Calculated properties

At the CCSD(T)//ωB97X-D3(BJ) level, the gas-phase dissociation SiCl3(NEtMe) → SiCl3 + NEtMe (remark: not checked against measurements) shows a dissociation energy at 0 K of 4.25 eV.
At the HSE06 ΔSCF level, an O atom (bonded to 4 Hf at 2.03 to 2.42 Å; 4.8 Å into the amorphous HfO2 from the interface) in a stack of amorphous In$_{3}$GaZn$_{2}$O$_{8}$ capped with amorphous HfO$_{2}$ (remark: atoms' shifts narrowly missed their lab check; one small model of the interface) shows a core-level shift (CLS) of O 1s from its mean binding energy at interior sites of the amorphous HfO$_{2}$ of 0.23 eV.
According to r²SCAN+rVV10, a surface Cu atom (bonded to H and O; 1.0 Å below the adsorbate-free surface's top heavy atom; one of 2 alike) beside reacted SiH4 (split into SiH3 (on Cu and O) and H (on Cu)) on clean Cu$_{2}$O(111) slab (coverage 0.81 per nm²) (remark: another termination may be more stable; the surface is metastable, as it has a lower form; includes a rearrangement of the slab; other products may be lower) has a Cu-H bond distance of 1.72 Å and a Cu-O bond distance of 1.90 Å.
At the rev-vdW-DF2 level, the band of the Hf-O stretch of OH bonded to Hf (one mode per cell) at the reacting site after the step Hf-O-H* + AlMe3 → Hf-O-AlMe2* + CH4 (earlier: HfCl4 binds at O-H and loses Cl as HCl, then H2O replaces the grafted group's Cl with OH, releasing HCl (three times)) on α-cristobalite SiO$_{2}$(101) surface with 4.9 single silanol groups per nm² (1.6 nm² cell) (remark: not checked against measurements; the product may have lower forms; less sure, as it couples to atoms that were held) shows an IR intensity per cell with the field normal to the surface of 1.6 km/mol.
At the PBEsol on HSE06 geometries level, a Ge vacancy (charge -1; spin moment 1 μB; 3.5 Å into the Si0.5Ge0.5 from the interface; nearest its centre are Si at 1.9 Å, Si at 2.0 Å and Ge at 2.0 Å) in a stack of epi-Si$_{0.5}$Ge$_{0.5}$ on (001) Si with no strain relaxation (remark: atoms' shifts narrowly missed their lab check; one small model of the interface) shows a change in initial-state Si 2p binding energy caused by the defect at one atom 1.9 Å from its centre of 0.29 eV, a change in initial-state Si 2p binding energy caused by the defect at one atom 2.0 Å from its centre of 0.19 eV, a change in initial-state Ge 2p binding energy caused by the defect at one atom 2.0 Å from its centre of -0.50 eV, a change in initial-state Ge 2p binding energy caused by the defect at one atom 2.1 Å from its centre of -0.50 eV, an initial-state contribution to the defect-induced Si 2p binding-energy shift ΔE$_{B}$, averaged over 2 atoms at a distance of 3.5 Å from the defect center of 0.11 eV and a change in initial-state Si 2p binding energy caused by the defect at one atom 3.7 Å from its centre of -0.12 eV.
At the LAK on r²SCAN geometries level, an O atom (bonded to 4 In; 3.23 Å from the defect) at an O vacancy holding one H (charge -1; as H on metal; the missing O was bonded to 3 In and 1 Ga; nearest metals Ga at 1.6 Å, In at 1.8 Å, In at 2.3 Å, In at 2.7 Å and In at 3.4 Å) in amorphous In-Ga-Zn-O (In:Ga:Zn = 3:1:1) (remark: such values missed their lab check; a learned potential made the glass; metals trap two of the electrons, and in HSE06 such forms are almost never as stable as charge +1) shows a ¹⁷O QCC (C_Q) of 3.37 MHz.
According to HSE06 on r²SCAN geometries, an In atom (bonded to 6 O; to 5 O without the defect; 3.82 Å from the defect) at an O vacancy (charge 0; the missing O was bonded to 2 In and 1 Ga; nearest metals In at 1.7 Å, Ga at 1.8 Å, In at 2.6 Å, Zn at 3.7 Å and Ga at 3.8 Å) in amorphous In-Ga-Zn-O (In:Ga:Zn = 10:1:1) (remark: such values missed their lab check, which had only other elements; a learned potential made the glass) has a ¹¹⁵In C_Q of 324 MHz.
At the r²SCAN with HSE06 band edges level, interstitial Pt in HfZrO4 (Cmmm) (remark: a further charge may be stable; a lower state may be missing) shows a highest thermodynamically stable charge state of 4 e.